compound, space group, functional, result, experimental value
cesium potassium mercury selenide Cs3KHgSe3, P31c, r2SCAN+rVV10, volume 38.8 Å^3/atom, -
lithium iron oxide LiFeO2, C2/c, r2SCAN+U, crystallographic density Dx 4.43 g cm⁻³, "LiFeO2 (cubic, Fm-3m): density = 4.368 g/cm³ (single crystal)"
mercury cadmium zinc telluride HgCdZn2Te4, I-4, r2SCAN+rVV10, crystallographic density Dx 6.35 g cm⁻³; energy above the convex hull of competing phases 4 meV atom⁻¹; cohesive energy per atom 2.36 eV atom⁻¹, -
barium rhodium phosphide BaRh2P2, I4/mmm, r2SCAN+rVV10, crystallographic density Dx 6.88 g cm⁻³; energy above the convex hull of competing phases -93 meV atom⁻¹; cohesive energy per atom 5.29 eV atom⁻¹; total DOS at the Fermi energy 0.62 per eV per atom, -
LiCr5S8, P-1, HSE, HSE06 band gap reduction on ferromagnetic spin alignment 0.91 eV; HSE06 energy gap of the FM spin configuration 0.62 eV, -
sodium manganese oxide NaMn2O4, Pm, r2SCAN+U, crystallographic density Dx 4.69 g cm⁻³, -
KNaNbOF5, P4/nmm, r2SCAN+rVV10, computed VBM–CBM gap 5.09 eV, -
radium magnesium chloride Ra2MgCl6, Fm-3m, r2SCAN0, computed VBM–CBM gap 7.01 eV, -
LiScZr2O6, Pmc21, r²SCAN, computed minimum direct energy gap 4.58 eV, -
sodium iron sulfide NaFe4S4, P2/m, r2SCAN+rVV10, volume 19.5 Å^3/atom, -
Ni5SnSiP3, Cmc21, r²SCAN, crystallographic density Dx 6.77 g cm⁻³; energy above the convex hull of competing phases 42 meV atom⁻¹; cohesive energy per atom 4.54 eV atom⁻¹; total DOS at the Fermi energy 0.33 per eV per atom, -
nickel molybdenum oxide Ni2MoO6, P-31m, r2SCAN+U, net magnetic moment μ 0.22 μ_B/atom, -